Simulation summary

formula & space group & functional & average volume per atom [Å³/atom] \\
\hline
Ru3Pt & Pmm2 & GGA-PBE & 14 \\
PdCo5 & P-6m2 & GGA-PBE & 12 \\